Calculations on GdMgAg (P6̄2m) with r2SCAN meta-GGA yield a plasma frequency of 1.97 eV, a rms Fermi velocity of 2.38 ×10⁵ m/s, a resistivity times mean free path of 34.6 ×10⁻¹⁶ Ω m², a lowest plasma frequency of 1.77 eV, a highest plasma frequency of 2.31 eV and a resistivity times mean free path along best axis of 26.9 ×10⁻¹⁶ Ω m².

Calculations on Sm₉Ga₄ (I4/m) with r2SCAN meta-GGA yield a plasma frequency of 1.84 eV, a rms Fermi velocity of 2.20 ×10⁵ m/s, a resistivity times mean free path of 34.8 ×10⁻¹⁶ Ω m², a lowest plasma frequency of 1.42 eV, a highest plasma frequency of 2.01 eV and a resistivity times mean free path along best axis of 29.5 ×10⁻¹⁶ Ω m².